PBE0-D3(BJ)//ωB97X-D3(BJ) predicts that gaseous Ru(C6H6)2 (name: bis(benzene)ruthenium) (remark: not checked against measurements; the ion is at best metastable; a dipole-bound anion wouldn't show in this basis) has an adiabatic electron affinity (the anion is rearranged) of 0.00 eV.

r²SCAN+rVV10 predicts that the band of the symmetric N-H stretch of weakly hydrogen-bonded NH2 bonded to Al (6 modes per cell) on (10-10) face of AlN whose topmost Al atoms each carry one NH2 and whose topmost N atoms each carry one H (simulation cell of 0.9 nm²) (remark: not checked against measurements) has an infrared intensity (per cell, field normal to the surface) of 1.7 km/mol.

HSE06 (relaxed in HSE06) predicts that the O-site N dopant in a-InGaZnO4 (O site, originally CN = 3 with r(O–Ga) = 1.84, 1.88 Å and r(O–Zn) = 2.03 Å) (remark: a learned potential made the glass; not checked against measurements, and a related check on crystals missed; one site in one model) has a reaction energy of filling the O vacancy (negative if favourable) (from ½N2, charge 0 when empty and -1 when filled, Fermi level at the conduction band minimum) of 0.25 eV and a reaction energy of filling the O vacancy (negative if favourable) (from ½N2, charge +2 when empty and -1 when filled, Fermi level at the conduction band minimum) of 0.08 eV.

DFT (r2SCAN) predicts that NbNiAs (Pnma) (r2SCAN structure, axes b < a < c) has a product ρλ of resistivity and mean free path (constant mean free path, along a) of 46.6 ×10⁻¹⁶ Ω m², a product ρλ of resistivity and mean free path (constant mean free path, along b) of 51.5 ×10⁻¹⁶ Ω m², a product ρλ of resistivity and mean free path (constant mean free path, along c) of 45.7 ×10⁻¹⁶ Ω m² and a product ρλ of resistivity and mean free path (constant mean free path, from the conductivity's mean over directions) of 47.8 ×10⁻¹⁶ Ω m².

optB88-vdW//rev-vdW-DF2 predicts that the reaction Ru(tmm)(CO)3* → Ru(CH2C(CH)CH2)(CO)3* + H* on Ru(0001) precovered with 3.8 NH per nm² (1.59 nm² cell, tmm: trimethylenemethane) (remark: the same calculation in rev-vdW-DF2 missed its lab check on clean surfaces' barriers) has an energy of the transition state relative to the gas-phase reactant of -2.21 eV and an energy of the transition state less that on the clean surface, both relative to the gas of 0.52 eV.

HSE06 on r²SCAN geometries gives an In atom (neighbours O at 2.06, 2.10, 2.11, 2.12 and 2.17 Å; nearest metal Zn at 3.05 Å; 4.15 Å from the defect) at an O vacancy holding two H (charge +1; as two H on metals; the missing O was bonded to 3 In and 1 Zn; nearest metals In at 2.2 Å, In at 2.2 Å, In at 2.5 Å, Zn at 2.6 Å and In at 3.3 Å) in amorphous indium zinc oxide with an atomic In:Zn ratio of 2:1 (remark: a learned potential made the glass; the structure isn't a minimum in HSE06; this method's Ga and In couplings were 30 to 70% too small in two measured radicals; the isotropic part lacks core polarization; this form is never the stable one in HSE06) an isotropic ¹¹⁵In hyperfine coupling of -53.1 MHz, a principal ¹¹⁵In hyperfine value (smallest in size) of -50.5 MHz, a principal ¹¹⁵In hyperfine value (middle in size) of -54.1 MHz and a principal ¹¹⁵In hyperfine value (largest in size) of -54.6 MHz.

r²SCAN-D4//ωB97X-D3(BJ) predicts that the gas-phase dissociative electron attachment e⁻ + InH2(NiPr2) → InH(NiPr2) + H⁻ (remark: not checked against measurements) has a thermochemical threshold energy at 0 K of 2.21 eV.

HSE06 on r²SCAN+rVV10 geometries gives monoclinic (P21/c) HfO2 with Al on 6.25% and Y on 6.25% of cation sites and compensating vacancies on 3.12% of O sites (relaxed lattice parameters and positions (zero stress), one Hf28Al2Y2O62 SQS, no configurational averaging) (remark: not checked against measurements) a calculated band gap (counting any defect levels) of 5.38 eV.

r²SCAN+rVV10 gives Cl(ads) on bare Ir(111), atomic adsorption (adsorbate surface density 0.98 × 10¹⁸ m⁻²) (remark: this method missed its lab check) an adsorption energy (negative if bound) of -3.26 eV and an adsorption energy (against half a free Cl2 molecule) of -1.95 eV.

transition-state theory on HSE06-D3(BJ)//r²SCAN+rVV10 gives tricarbonyl(1,3-cyclohexadiene)ruthenium adsorbed on amorphous HfO2 with 6.7 OH per nm² (1.19 nm² cell, gas at 10 Pa) (remark: not checked against measurements; one patch of a glass that a learned potential made) a log10 of the equilibrium fractional coverage by the intact molecule, ignoring reactions (250 °C) of -2.7.

scalar-relativistic MP2 gives a pair of neutral Sn and La atoms in vacuum (lowest-energy state found, zero impact parameter, as a function of c.m. collision energy) (remark: not checked against measurements) a distance of closest approach (at 100 eV) of 1.289 Å, a distance of closest approach (at 300 eV) of 1.009 Å, a distance of closest approach (at 1000 eV) of 0.741 Å and a distance of closest approach (at 3000 eV) of 0.534 Å.

DFT (r2SCAN) gives hexagonal LuNi4B (P6/mmm, hexagonal) (remark: not checked against measurements) a ballistic conductance per area (across the (0001) plane) of 0.660 ×10¹⁵ S/m², a ballistic conductance per area (across the (10-10) plane) of 0.365 ×10¹⁵ S/m², a ballistic conductance per area (across the (11-20) plane) of 0.368 ×10¹⁵ S/m², a ballistic conductance per area (across the (10-11) plane) of 0.509 ×10¹⁵ S/m² and a ballistic conductance per area (mean over all planes) of 0.504 ×10¹⁵ S/m².

DFT (r2SCAN) gives polar orthorhombic HfO2 containing Sn on 6.25% of cation sites and uncompensated V_O on 1.56% of O sites (relaxed lattice parameters and positions (zero stress), one Hf30Sn2O63 SQS, no configurational averaging) (remark: not checked against measurements) a lattice constant a of 5.261 Å, a lattice constant b of 5.022 Å and a lattice constant c of 5.070 Å.

PBEsol ΔSCF on r²SCAN+rVV10 geometries gives a surface O atom (bonded to 3 Ti; 2.5 Å below the surface's top heavy atom; one of 6 alike) of fluorinated anatase TiO2(101), with 5.2 terminal F and 5.2 bridging F per nm² (remark: its lab check passed, but had no case like this) a core-level O 1s binding energy (from the vacuum level, calibrated to one measured line) of 537.54 eV and a core-level O 1s binding-energy shift (relative to the substrate's own line) of 0.28 eV.

DFT-PBEsol gives Si (Fd-3m) (in shear on (111) along [1-10], other stresses relaxed) a true shear stress (at 1.4% shear strain) of 0.75 GPa, a true shear stress (at 3.5% shear strain) of 1.86 GPa, a true shear stress (at 7% shear strain) of 3.59 GPa, a true shear stress (at 10.5% shear strain) of 5.03 GPa, a true shear stress (at 14% shear strain) of 6.08 GPa and a true shear stress (at 17.5% shear strain) of 6.93 GPa.

scalar-relativistic r²SCAN gives a pair of neutral Re and Pb atoms in vacuum (most stable electronic state found) a highest occupied orbital energy (0.45 Å apart) of -3.30 eV, a highest occupied orbital energy (0.5 Å apart) of -3.51 eV, a highest occupied orbital energy (0.6 Å apart) of -5.10 eV, a highest occupied orbital energy (0.7 Å apart) of -5.49 eV, a highest occupied orbital energy (0.8 Å apart) of -5.47 eV and a highest occupied orbital energy (0.9 Å apart) of -5.57 eV.

rev-vdW-DF2//r²SCAN+rVV10 predicts that the removal of one surface atom as WO(g) on initially bare W(110), after adsorbing 21.2 O per nm² (0.85 nm² cell) (remark: not checked against measurements; a rebuilt layer, which a real surface needn't reach; an upper bound; this coverage is unstable against its neighbours, or a lower structure was missed) has a removal energy (at the easiest site found, with any ligands taken from the surface) of 7.89 eV.

transition-state theory on optB88-vdW//r²SCAN+rVV10 predicts that the reaction EtOH → OEt* + H* (by O-H scission; EtOH = ethanol) on model native oxide of Cu: Cu2O(100), bridging OH coverage 5.6 per nm² (1.43 nm² surface unit cell, gas-phase pressure of 10 Pa) (remark: r2SCAN+rVV10 missed its lab check on sticking probabilities; the product can fall back, so it assumes a further step that takes 1 s; with estimated vibrations) has a log10 of the net rate per site in s⁻¹, ignoring competing reactions (150 °C) of -4.2, a log10 of the net rate per site in s⁻¹, ignoring competing reactions (250 °C) of -6.0, a log10 of the net rate per site in s⁻¹, ignoring competing reactions (350 °C) of -7.3 and a log10 of the net rate per site in s⁻¹, ignoring competing reactions (450 °C) of -8.2.

r²SCAN+rVV10 gives N2H4 on hydroxylated bixbyite Y2O3(111) with 3.1 bridging OH per nm² (adsorbed without dissociation, 0.52/nm²) (remark: not checked against measurements) an adsorption energy (negative if bound) of -1.28 eV.

DD-PBE0 predicts that amorphous Ga2O3 containing one interstitial N2 molecule (at a void-edge site hosting molecular N2 at q = 0, neither N coordinated to a metal, EF = EC, N2 gas reference) (remark: a learned potential made the glass; not checked against measurements; without dispersion; one site in one model) has a formation energy (charge 0) of 1.19 eV.

RPBE//rev-vdW-DF2 gives the reaction CH3C(CH2)CH2* → tmm* + H* on N-terminated ε-TaN(10-11) (tmm: trimethylenemethane) (remark: not checked against measurements) a reaction energy (each species adsorbed separately) of -0.74 eV.

ωB97M-V//ωB97X-D3(BJ) predicts that gaseous AlH2(CF3) (name: dihydrido(trifluoromethyl)aluminium) has a vertical ionization energy of 11.38 eV.

DD-PBE0 on HSE06 geometries gives an Au interstitial defect in beta-Si3N4 (P63/m, hexagonal) (charge 0, spin 1/2, about C3h symmetry, nucleus: Si with 4 N at 1.73 to 1.74 Å, 3.96 Å from the atom with the most spin, mean of 6 alike) (remark: the isotropic part lacks core polarization) an isotropic ²⁹Si hyperfine coupling a of 0.50 MHz and an axial ²⁹Si hyperfine coupling b (A∥ = a + 2b) of -0.25 MHz.

hybrid DFT (HSE06) gives polar orthorhombic ZrO2 (space group Pca2_1) with 12.5% of the cations replaced by Y and 6.25% by Mo (stress-free, one Zr26Y4Mo2O64 SQS, monodomain, 1 = long axis, 3 = polarization direction with fluorite as the nonpolar reference) (remark: not checked against measurements) a piezoelectric constant d33,f of a clamped film (along c) of -6.53 pm/V.

rev-vdW-DF2//r²SCAN+rVV10 predicts that CH4 adsorbed on GaN(0001), with OH on three in four of the top Ga atoms and H2O on the rest (coverage 0.95 per nm², intact) (remark: not checked against measurements; the slab has an unscreened polarization field; the surface is metastable, as it has a lower form) has an adsorption energy (negative if bound) of -0.13 eV.

PBEsol on HSE06 geometries predicts that interstitial F in zinc-blende SiGe (F-43m) (an ordered alloy, charge 0, spin 1/2, about Cs symmetry, nucleus: Ge with 4 Si at 2.38 to 2.41 Å, 3.27 Å from the atom with the most spin, mean of 2 alike) (remark: this charge is never the stable one) has a net spin on the atom (in its Voronoi cell) of 0.015 electrons.

scalar-relativistic ωB97M-V gives a pair of neutral Fe and Sr atoms in vacuum (different orbitals for different spins, lowest state found) (remark: unlike r2SCAN's) a net number of unpaired spins (0.5 Å apart) of 0.00, a net number of unpaired spins (0.7 Å apart) of 2 and a net number of unpaired spins (2.2 Å apart) of 4.

LAK on r²SCAN geometries gives an O atom (bonded to 2 In and 2 Zn; 3.97 Å from the defect) at interstitial H (charge +1; as a hydroxyl; nearest metals Zn at 2.2 Å, Zn at 2.5 Å, In at 2.6 Å, In at 2.8 Å and In at 2.8 Å) in a-In–Ga–Zn–O with cation ratio In:Ga:Zn = 1:1:2 (remark: such values missed their lab check; a learned potential made the glass; the sign means little, as η is near 1) a quadrupole coupling C_Q of ¹⁷O of 1.18 MHz.

a mean-field microkinetic model on RPBE//rev-vdW-DF2 (worse than guessing on published processes) predicts that thermal ALD of RhSi on Si-terminated MnP-type RhSi(011) (axes b < a < c) from Rh(CH2CHCH2)(CO)2, then SiH3CH3 (doses: 10 Pa for 2 s then 100 Pa for 10 s, with 5 s purges) (remark: this model missed its lab check; growth from the precursor alone may be false; the model has no sink for the precursor's carbon, so any that stays limits growth; no growth of RhSi, with solid C favoured; that may be false, as this functional puts deposition too far uphill) has a net Rh growth per cycle (100 °C) of 0.00 atoms/nm² and a net Si growth per cycle (100 °C) of 0.00 atoms/nm².

PW6B95-D3(BJ)//ωB97X-D3(BJ) predicts that the gas-phase reaction SiH(CH3)3 + HI → SiHI(CH3)2 + CH4 has a reaction enthalpy at 298 K of -97.1 kJ/mol.

r²SCAN on r²SCAN+rVV10 geometries gives a Si atom (in H2ISi; bonded to 2 H and I, and to O of the surface) of the adsorbed product of the step O-H* + SiH2I2 → O-SiH2I* + HI on (101) face of alpha-cristobalite SiO2 carrying 4.9 hydroxyls per square nanometre as single silanols (adsorbed at a surface density of 0.61 × 10¹⁴ per cm²) (remark: the product may have lower forms) a Bader charge of Si (ground state) of 2.69 e, a Bader charge of Si (with the core hole, counting its charge) of 1.91 e and an adsorbate's gain of Bader electrons with the core hole (which overstates the charge transfer) of 0.23.

LAK + defect scattering theory predicts that a Ru atom occupying a Rh lattice site in cubic RhAl (Pm-3m, cubic) (remark: not checked against measurements) has a residual resistivity in the dilute limit of 1.09 μΩ cm per at.%.